First-principles data

At the GGA-PBEsol level, tetragonal MnIr (space group No. 123) ((001) biaxial strain, ε<sub>∥</sub> = +2.4%, ε<sub>⊥</sub> = 0) shows a mean NN distance of 2.629 Å, a shortest Ir–neighbor distance in the first coordination shell of 2.629 Å and a first-shell Ir bond distance (max.) of 2.728 Å.
According to GGA-PBE, monoclinic Au<sub>2</sub>Ni<sub>5</sub> (space group No. 12) ((001) biaxial strain, ε<sub>∥</sub> = -3%, ε<sub>⊥</sub> = 0) has a mean NN distance of 2.523 Å, a shortest Ni–neighbor distance in the first coordination shell of 2.495 Å and a first-shell Ni bond distance (max.) of 2.678 Å.
At the GGA-PBE level, CdMg3O4 (space group Cm) (+3.6% shear strain between [010] and [001]) shows a mean NN distance of 2.015 Å, a shortest O–neighbor distance in the first coordination shell of 1.962 Å and a first-shell O bond distance (max.) of 2.211 Å.
According to DFT-LDA, triclinic SnAgF<sub>6</sub> (space group No. 2) (+3% biaxial strain parallel to (001)) (remark: doubtful) has a mean NN distance of 1.987 Å.
At the PBE+D3(BJ) level, trigonal SnVS<sub>4</sub> (space group No. 156) ((0001) biaxial strain, ε<sub>∥</sub> = -2.25%, ε<sub>⊥</sub> = 0) shows a mean NN distance of 2.448 Å, a shortest S–neighbor distance in the first coordination shell of 2.384 Å and a first-shell S bond distance (max.) of 2.512 Å.
According to r²SCAN, In2Al5PAs6 (space group Cm) (+1.8% shear strain between [100] and [010]) has a mean NN distance of 2.458 Å, a shortest In–neighbor distance in the first coordination shell of 2.597 Å and a first-shell In bond distance (max.) of 2.633 Å.
At the GGA-PBE level, a sheet of GaS (-0.5% uniaxial strain in its plane, at right angles to a shortest lattice vector) shows a mean NN distance of 2.367 Å, a thickness between the outermost atoms of 4.678 Å, a shortest Ga–neighbor distance in the first coordination shell of 2.367 Å, a first-shell Ga bond distance (max.) of 2.479 Å and an in-plane lateral strain of 0.114 %.
According to PBE+D3(BJ), monoclinic WSeS (space group No. 8) ((001) biaxial strain, ε<sub>∥</sub> = +2%, ε<sub>⊥</sub> = 0) has a mean NN distance of 2.462 Å, a shortest S–neighbor distance in the first coordination shell of 2.415 Å and a first-shell S bond distance (max.) of 2.424 Å.
According to GGA-PBE, orthorhombic Ga<sub>2</sub>Cd<sub>3</sub>Pt<sub>3</sub> (space group No. 25) (uniaxial ε_[001] = +1.6%, ε<sub>⊥</sub> = 0) has a mean NN distance of 2.628 Å, a shortest Ga–neighbor distance in the first coordination shell of 2.428 Å and a first-shell Ga bond distance (max.) of 2.951 Å.
At the rVV10 level, Ge2Y2Te5 (space group P-3m1) (+1.5% biaxial strain in the (0001) plane, other dimensions held) shows a mean NN distance of 3.053 Å, a shortest Y–neighbor distance in the first coordination shell of 3.009 Å and a first-shell Y bond distance (max.) of 3.274 Å.
At the PBE+D3(BJ) level, hexagonal MoTiSe<sub>2</sub>Te<sub>2</sub> (space group No. 187) ((0001) biaxial strain, ε<sub>∥</sub> = +1.6%, ε<sub>⊥</sub> = 0) shows a mean NN distance of 2.658 Å, a shortest Ti–neighbor distance in the first coordination shell of 2.744 Å and a first-shell Ti bond distance (max.) of 2.744 Å.
At the GGA-PBEsol level, hexagonal Nb<sub>2</sub>PbBa<sub>3</sub>O<sub>9</sub> (space group No. 194) ((0001) biaxial strain, ε<sub>∥</sub> = +1%, ε<sub>⊥</sub> = 0) shows a mean NN distance of 2.160 Å, a shortest O–neighbor distance in the first coordination shell of 1.881 Å and a first-shell O bond distance (max.) of 2.157 Å.
At the DFT-LDA level, a 2D sheet of GeS shows a mean NN distance of 2.362 Å, a thickness between the outermost atoms of 2.404 Å, a unit-cell edge length a of 3.713 Å, a unit-cell parameter b of 3.959 Å and an avg. NN distance at the Ge site (5 neighbors) of 2.651 Å.
According to GGA-PBEsol, rhombohedral Zn<sub>4</sub>PbS<sub>5</sub> (space group No. 160) (keeping the PbZn<sub>4</sub>Se<sub>5</sub> lattice) has a mean NN distance of 2.464 Å and an average distance from the S site to its first coordination shell of 2.440 Å.
At the GGA-PBE level, monoclinic ordered SnS<sub>0.8</sub>Se<sub>0.2</sub> (space group No. 12) (keeping the Pb<sub>5</sub>S<sub>4</sub>Se lattice) shows a mean NN distance of 2.908 Å and an avg. NN distance at the Sn site (6 neighbors) of 3.026 Å.
According to GGA-PBEsol, tetragonal SnSeN<sub>2</sub>S (space group No. 119) (uniaxial ε_[110] = +2%, ε<sub>⊥</sub> = 0) has a mean NN distance of 2.112 Å, a shortest S–neighbor distance in the first coordination shell of 2.515 Å and a first-shell S bond distance (max.) of 2.565 Å.
At the GGA-PBEsol level, tetragonal HfGeSi<sub>2</sub>O<sub>8</sub> (space group No. 119) ((001) biaxial strain, ε<sub>∥</sub> = -3%, ε<sub>⊥</sub> = 0) shows a mean NN distance of 1.679 Å, a shortest Hf–neighbor distance in the first coordination shell of 1.990 Å and a first-shell Hf bond distance (max.) of 2.252 Å.
At the r²SCAN level, a 2D sheet of ordered HfTe<sub>0.5</sub>Se<sub>0.5</sub>S (+1% in-plane biaxial strain) shows a mean NN distance of 2.620 Å, a thickness between the outermost atoms of 3.730 Å, a shortest Se–neighbor distance in the first coordination shell of 2.662 Å and a first-shell Se bond distance (max.) of 2.691 Å.
At the GGA-PBEsol level, rhombohedral PbGeAs<sub>2</sub> (space group No. 160) (keeping the PbSiAs<sub>2</sub> lattice) shows a mean NN distance of 2.586 Å and an avg. NN distance at the Ge site (4 neighbors) of 2.543 Å.
According to GGA-PBE, rock-salt AgCl (space group No. 225) (shear strain of +1.12% between the [110] and [001] directions) has a mean NN distance of 2.805 Å, a shortest Cl–neighbor distance in the first coordination shell of 2.805 Å and a first-shell Cl bond distance (max.) of 2.805 Å.
According to GGA-PBE, a sheet of WMoS4 has a mean NN distance of 2.414 Å, a thickness between the outermost atoms of 3.133 Å, a unit-cell edge length a of 3.186 Å, a unit-cell parameter b of 5.519 Å and an avg. NN distance at the S site (3 neighbors) of 2.416 Å.
At the GGA-PBE level, In3GaO6 (space group R3) (+3.38% shear strain between [0001] and [11-20]) shows a mean NN distance of 2.071 Å, a shortest O–neighbor distance in the first coordination shell of 1.981 Å and a first-shell O bond distance (max.) of 2.359 Å.
At the GGA-PBEsol level, InGaSe3 (space group R32) (on the lattice of InGaS3) shows a mean NN distance of 2.469 Å and an avg. NN distance at the Se site (4 neighbors) of 2.545 Å.
At the DFT-LDA level, a sheet of CeTe3 (+1% biaxial strain in its plane) shows a mean NN distance of 3.147 Å, a thickness between the outermost atoms of 8.842 Å, a shortest Te–neighbor distance in the first coordination shell of 3.093 Å and a first-shell Te bond distance (max.) of 3.241 Å.
At the r²SCAN level, a 2D sheet of AsTeCl (remark: doubtful) shows a mean NN distance of 2.361 Å, a unit-cell parameter b of 7.072 Å and an average distance from the As site to its first coordination shell of 2.235 Å.
According to GGA-PBEsol, ferroelectric TaLiO<sub>3</sub> ((0001) biaxial strain, ε<sub>∥</sub> = +2.25%, ε<sub>⊥</sub> = 0) has a mean NN distance of 1.969 Å, a shortest Ta–neighbor distance in the first coordination shell of 1.929 Å and a first-shell Ta bond distance (max.) of 2.072 Å.
According to GGA-PBE, LuAlTa2Se8 (space group Cm) (on the lattice of LuScTa2Se8) has a mean NN distance of 2.477 Å and an avg. NN distance at the Al site (5 neighbors) of 2.522 Å.
At the GGA-PBEsol level, K2NiO2 (space group I4/mmm) (-3% biaxial strain in the (001) plane, other dimensions held) shows a mean NN distance of 2.086 Å, a shortest O–neighbor distance in the first coordination shell of 1.682 Å and a first-shell O bond distance (max.) of 1.682 Å.
According to GGA-PBEsol, tetragonal CrTiSr<sub>2</sub>O<sub>6</sub> (space group No. 123) (keeping the Sr<sub>2</sub>ZrCrO<sub>6</sub> lattice) has a mean NN distance of 2.138 Å and an avg. NN distance at the Ti site (6 neighbors) of 2.002 Å.
According to GGA-PBE, orthorhombic ordered SnS<sub>0.5</sub>Se<sub>0.5</sub> (space group No. 25) (keeping the Pb<sub>2</sub>SSe lattice) has a mean NN distance of 2.848 Å and an avg. NN distance at the Sn site (6 neighbors) of 3.078 Å.
According to GGA-PBEsol, rhombohedral SnAu<sub>5</sub> (space group No. 155) (keeping the Au<sub>5</sub>Ga lattice) has a mean NN distance of 2.850 Å and an avg. NN distance at the Sn site (12 neighbors) of 2.880 Å.
At the GGA-PBE level, monoclinic HfMgO<sub>3</sub> (space group No. 12) (keeping the MgTiO<sub>3</sub> lattice) shows a mean NN distance of 1.940 Å and an avg. NN distance at the Hf site (4 neighbors) of 1.934 Å.